Calculated properties

Task: estimate the optB88-vdW on rev-vdW-DF2 geometries result for an ordered monolayer of the phosphonic acid C11H26NO3P (R-PO(OH)2 → RPO3H* + H*, R = 11-aminoundecyl, H* on a surface anion) on unmodified ZrO₂(-111) in the monoclinic phase (remark: not checked against measurements; a small difference, which magnifies errors; at one density or more, a proton has passed between the heads, so the equation gives their average form; at one density or more, protons moved, so the layer isn't quite the equation's product).
Answer: reaction energy per additional molecule as coverage goes from 2.25 to 4.51 nm⁻² (negative if favourable) -3.3 eV